DFT results

When Nb3CuAu2Zn6 (Cmmm) is calculated with optB88-vdW, the formation enthalpy is -0.2 eV per atom.
When Cs3Na3P2 (R-3m) is calculated with SCAN (remark: doubtful: it includes the strain energy of another functional's geometry), the formation enthalpy is -0.4 eV per atom.
When InSe (C2/m) (-4.5% uniaxial strain along [001]) is calculated with vdW-DF2 (remark: without LO-TO splitting), the top zone-centre optical mode is 187 1/cm. Experiment gives unstrained InSe (γ (3R), R3m) a highest zone-centre phonon of 225 cm⁻¹ (single crystal, A1 nonpolar mode, Raman scattering).
When InGa2AlSb4 (P-42m) is calculated with r²SCAN (remark: without LO-TO splitting), the top zone-centre optical mode is 310 1/cm.
We ran PET-OMat-S (machine-learned potential) on Sc2MnFeAu8 (I4/mmm) and found that its formation enthalpy is -0.4 eV per atom.
We ran PBEsol on NbTaC2 (P4mm) and found that its second-order elastic constant C33 is 753.1 GPa, its second-order elastic constant C44 is 176.4 GPa, its Hill-averaged Poisson ratio is 0.225, its longitudinal sound velocity vl (polycrystalline) is 7.477 km/s, its polycrystalline transverse sound velocity is 4.452 km/s and its elastic-constant Debye temperature TD is 660.2 K.
When ZnTi5 (P-6m2) is calculated with PET-MAD-S 1.6 (machine-learned potential), the second-order elastic constant C44 is 17.60 GPa, the Hill-averaged Poisson ratio is 0.394, the longitudinal sound velocity vl (polycrystalline) is 4.973 km/s, the polycrystalline transverse sound velocity is 2.084 km/s and the elastic-constant Debye temperature TD is 273.1 K.
When Sc2GaAl2N5 (I-4m2) (on the lattice of In2GaAl2N5) is calculated with r²SCAN, the mean nearest-neighbour (NN) spacing is 1.987 Å and the mean Sc-site bond distance (CN = 4) is 2.091 Å.
When Pb3Sn2SeTe4 (R-3m) (-0.8% biaxial strain in the (11-20) plane) is calculated with PBEsol, the mean atomic volume is 31 A^3/atom.
We ran rVV10 on ZrIr2SSe5 (Cm) (at 4.5 GPa) and found that its frequency of the lowest Γ-point optical mode (negative values denote imaginary frequencies) is 67.94 1/cm.
When NaRuF6 (R-3) is calculated with HISS (remark: doubtful: it relaxed to a cell whose proportions differ from the given one's by over 8%), the total magnetic moment per atom is 0.4 μB/atom.
When CaInVF6 (P312) is calculated with HSE06, the lattice parameter along the a axis is 5.726 Å, the D_calc is 3.202 g/cm³, the mean nearest-neighbour (NN) spacing is 2.082 Å, the shortest Ca nearest-neighbour distance is 2.268 Å and the longest Ca–neighbour distance in the first coordination sphere is 2.268 Å.
We ran r²SCAN on Ba2ScO3F (P4/nmm) (-2.4% uniaxial strain along [001], other dimensions held) and found that its frequency of the lowest Γ-point optical mode (negative values denote imaginary frequencies) is 43.21 1/cm.
When ZrPtNi4 (F-43m) (at 7.5 GPa) is calculated with PBEsol, the density of states N(E) averaged over approximately EF ± 0.2 eV is 1.018 states/eV per atom.
We ran r²SCAN on TiZr2Mo (Fm-3m) and found that its D_calc is 7.010 g/cm³, its mean nearest-neighbour (NN) spacing is 2.928 Å, its lattice parameter along the a axis is 6.762 Å and its mean Zr-site bond distance (CN = 8) is 2.928 Å.
We ran r²SCAN on Hf5Al2 (C2/m) (at 6 GPa) (remark: without LO-TO splitting) and found that its top zone-centre optical mode is 310 1/cm.
We ran PBEsol on RbH2I (Pmmn) and found that its effective mass of electrons is 0.52 m0.
When Li2CsCl3 (Immm) (on the lattice of Li2TlCl3) is calculated with r²SCAN, the calculated bandgap is 6.0 eV.
When In6NP4As (P3m1) is calculated with PET-OMAD-S (machine-learned potential), the formation enthalpy is -0.1 eV per atom.
When Ba2SrCa (F-43m) is calculated with rev-vdW-DF2, the formation enthalpy is 0.0 eV per atom.
We ran HSE06 on Cs3KI4 (Cmmm) and found that its formation enthalpy is -1.7 eV per atom.
When Sr2SCl2 (P-3m1) is calculated with PBE0, the calculated bandgap is 5.6 eV.
We ran PET-OMat-S (machine-learned potential) on Ba4Hg (I4/m) and found that its frequency of the lowest Γ-point optical mode (negative values denote imaginary frequencies) is 38.92 1/cm.
When GdIr2Ga2 (I4/mmm) (-1% uniaxial strain along [001]) is calculated with PET-OMat-S (machine-learned potential), the frequency of the lowest Γ-point optical mode (negative values denote imaginary frequencies) is 69.65 1/cm.
When Zn2PN3 (Cmc21) (+2% uniaxial strain along [100], other dimensions held) is calculated with PET-OMat-S (machine-learned potential), the E_strained − E_unstrained is 3.922 meV per atom and the longitudinal stress in uniaxial tension (+) or compression (−) is 5.758 GPa.
We ran r²SCAN on LaPtSn (P-6m2) and found that its frequency of the lowest Γ-point optical mode (negative values denote imaginary frequencies) is 74.78 1/cm.
We ran HSE06 on ZnSbS (Pmn21) (on the lattice of CoSbS) and found that its density of states N(E) averaged over approximately EF ± 0.2 eV is 0.275 states/eV per atom.
We ran PBEsol on Ta4V3 (P6/mmm) and found that its density of states N(E) averaged over approximately EF ± 0.2 eV is 1.037 states/eV per atom, its G_Hill is 62.75 GPa, its polycrystalline Young's modulus (Hill) is 170.9 GPa, its second-order elastic constant C11 is 273.8 GPa, its second-order elastic constant C12 is 174.9 GPa and its second-order elastic constant C13 is 153.4 GPa.
We ran r²SCAN on SiSn (I212121) (remark: without LO-TO splitting) and found that its top zone-centre optical mode is 439 1/cm.
We ran PBEsol on Ca2InCuP2 (P-6m2) (on the lattice of Ca2AuCuP2) and found that its density of states N(E) averaged over approximately EF ± 0.2 eV is 0.453 states/eV per atom.
We ran MACE-MPA-0 (machine-learned potential) on GeBiO2I (I4mm) and found that its formation enthalpy is -1.1 eV per atom.
We ran LDA on GeNi3Si2 (P4mm) and found that its formation enthalpy is -0.3 eV per atom.